Calculated properties

Task: estimate the r2SCAN with a full core hole result for the mean spectrum of 8 random O atoms in amorphous In2O3 (defect-free, melt-quenched sample 5, broadened by 1 eV, energy scale aligned to the experimental peak of ZnO) (remark: such values missed their lab check; a learned potential made the glass).
Answer: O K-edge absorption threshold (taken at a cross-section of 0.25 Mb) 531.42 eV, centre of gravity of the oxygen K-edge X-ray absorption spectrum over 528–548 eV 538.19 eV, O K-edge XAS peak position (1st of 2 peaks) 533.3 eV and absorption peak position E_peak at the O K edge (peak 2 of 2) 539.4 eV

Task: estimate the HSE06 on r2SCAN+rVV10 geometries result for substitutional Cd on the Al site at the 180° domain wall lying in the (11-20) plane of wurtzite AlN (armchair-type inversion boundary, defect charge -1, wall area per defect 107 Å²) (remark: not checked against measurements; uncorrected for its images' field, which can attract the wall).
Answer: domain-wall binding energy of the defect (positive = bound) 0.030 eV and defect energy offset between the two domains, magnitude 0.000 eV

Task: estimate the DFT-r2SCAN result for an O vacancy with added 2 H near the interface of La-doped HfO2/SiO2 on Si(001) (0.2 Å on the HfO2 side of interface 2, the first interface of SiO2 with HfO2) (remark: one site in one model; one charge is only metastable; the same calculation in HSE06 missed its lab check).
Answer: trap energy ET − EV for the +2/+1 transition, referenced to the Si valence band 1.76 eV and trap energy ET − EV for the +1/0 transition, referenced to the Si valence band -0.58 eV

Q: What does HSE06 ΔSCF on r2SCAN geometries give for an O atom (neighbours Ga at 1.87 Å (which has 4 O), In at 2.07 Å (5 O), In at 2.24 Å (6 O); 1.81 Å from the defect) at an O vacancy (charge +2; the missing O was bonded to 2 In and 1 Ga; nearest metals Ga at 2.1 Å, In at 2.3 Å, In at 3.2 Å, In at 3.2 Å and Zn at 4.0 Å) in low-density amorphous structure of InGaZnO4 at 4.75 grams per cubic centimetre (remark: not checked against measurements; a learned potential made the glass; includes a lasting rearrangement of the glass; without the cell's charged background, about 0.2 eV higher per unit of positive charge)?
A: The core-electron binding energy shift ΔCEBE of O 1s from the O mean in the defect-free film is 0.42 eV.

Q: What does harmonic transition-state theory on RPBE//rev-vdW-DF2 give for the reaction MoOBr* → MoBr* + O* on Si-terminated Mo3Si(110) precovered with 17.7 Si per nm² (1.35 nm² cell) (remark: the surface itself rearranges; the saddle has no imaginary mode on a rigid slab; the search may have missed a lower arrangement of the layer)?
A: The log10 of the rate constant of the forward reaction in s⁻¹ at 200 °C is 5.4, the log10 of the rate constant of the forward reaction in s⁻¹ at 300 °C is 6.7 and the log10 of the rate constant of the forward reaction in s⁻¹ at 400 °C is 7.5.

Task: estimate the PBEsol on HSE06 geometries result for Ag_Hf in monoclinic HfO2 (charge 0, spin 1/2, about C1 symmetry, nucleus: O with 1 Ag at 1.97 Å and 2 Hf at 2.09 to 2.12 Å, 2.76 Å from the atom with the most spin).
Answer: ¹⁷O isotropic hyperfine coupling constant -5.09 MHz, anisotropic ¹⁷O hyperfine coupling constant b (A∥ = a + 2b) -4.71 MHz, oxygen-17 quadrupole coupling constant (QCC) -6.68 MHz and net spin within the atom's Voronoi cell 0.028 electrons

Task: estimate the rev-vdW-DF2//r2SCAN+rVV10 result for the reaction La(PEt3)* + 3 F* → La vacancy + LaF3(PEt3)(g) at a top La atom (originally bonded to 9 F) on (0001) LaF3 (1.33 nm^2 surface supercell) (remark: not checked against measurements).
Answer: etch product desorption energy 5.35 eV

Q: What does RPBE give for Zn at the coincidence-site interface formed by Ru(0001) and WC-structure TaN(0001) with Ta termination (one solute atom per 1.01 nm², with TaN strained 2.2% and 2.2% to fit a 16:13 surface-cell match at 13.9° rotation) (remark: the same calculation in r2SCAN missed its lab check; an idealized interface, with no sites tried inside the TaN; the conductor would break within itself first)?
A: The free-surface minus interface segregation energy per solute atom (Rice-Wang, negative = embrittling), with the solute on the Ru fracture surface is -0.76 eV.

Task: estimate the LAK on r2SCAN geometries result for a Ga atom (bonded to 5 O; 3.52 Å from the defect) at interstitial H (charge -1; as H on metal; nearest metals Zn at 1.7 Å, Ga at 1.7 Å, Ga at 2.6 Å, Ga at 2.6 Å and Ga at 3.3 Å) in amorphous Ga-Zn oxide (Ga:Zn = 5:1) (remark: such values missed their lab check; a learned potential made the glass; usually not the lowest form at this charge; the sign means little, as η is near 1).
Answer: ⁷¹Ga quadrupole coupling constant (C_Q) 5.5 MHz

Task: estimate the DFT-r2SCAN result for a Ga atom (bonded to 4 O; 3.43 Å from the defect) at an O vacancy with one H 3.3 Å away (charge -1; as H on metal; the missing O was bonded to 2 Ga and 1 Zn; the metals nearest to the vacant site are In at 1.5 Å, Ga at 1.8 Å, Zn at 2.1 Å, In at 3.2 Å and Ga at 3.3 Å) in amorphous indium gallium zinc oxide with an atomic ratio of In:Ga:Zn = 1:2:1 (remark: not checked against measurements; a learned potential made the glass; metals trap two of the electrons, and in HSE06 such forms are almost never as stable as charge +1; without the cell's charged background, about 0.2 eV higher per unit of positive charge; with the core hole its sign may differ).
Answer: initial-state gallium 1s core-electron binding energy minus its mean value in the film without defects -0.25 eV and initial-state Ga 1s core-level shift (CLS) from the same atom's binding energy in the pristine structure -0.56 eV

Task: estimate the r2SCAN + transition-state theory with r2SCAN vibrations result for V_Mo in MoSi2 (I4/mmm) (remark: this method missed its lab check on diffusion in compounds; a lower path may exist; uses lower magnetic states in which it wasn't relaxed; an unusually large prefactor, for which the harmonic approximation is untested).
Answer: log10(D_defect,c / cm² s⁻¹) at 300 °C -63.7

Task: estimate the r2SCAN+rVV10 result for a neutral Si atom on In's site in clean InSb(110) (1.80 nm² cell) (remark: this method missed its lab check).
Answer: surface segregation energy from the 6th atomic layer, negative if favorable -0.50 eV, segregation energy from the sixth atomic layer to the second atomic layer, negative if favourable -0.21 eV, segregation energy from the sixth atomic layer to the third atomic layer, negative if favourable -0.13 eV and E_seg(6→4), negative = favourable -0.01 eV

Task: estimate the rev-vdW-DF2 result for the N/Mo(100) adlayer (5.0 × 10¹⁴ N atoms/cm²) (remark: this method missed its lab check on pure metals).
Answer: average adsorption energy per N atom relative to NH3(g) − 3/2 H2(g), negative if exothermic -1.75 eV

Task: estimate the rev-vdW-DF2 result for Al(CH3)F adsorbed on the Rh(100) surface (remark: this method missed its lab check).
Answer: ΔEf [Al(s), CH4(g), HF(g), H2(g) reference] -2.68 eV

Task: estimate the BEEF-vdW on rev-vdW-DF2 geometries result for an ordered monolayer of the phosphonic acid C6H7O3P (R-PO(OH)2 → RPO3H* + ½ H2, R = phenyl) on (111) face of bare iridium (remark: this kind of calculation missed its lab check).
Answer: surface coverage that minimizes the energy per molecule (out of 3.93, 4.49 and 5.24) 3.93 molecules/nm²

Task: estimate the DFT-r2SCAN result for Al on Zr's site next to C on O's site in monoclinic ZrO2 (P21/c) (charge +1, on the O site with 3 Zr at 2.05 to 2.16 Å, atom: Zr with 6 O at 2.05 to 2.31 Å and 1 C at 2.39 Å, 2.2 Å from the defect).
Answer: Zr Bader charge q (ground state) 2.51 e and Δq_Bader(Zr) relative to the pristine bulk -0.15 e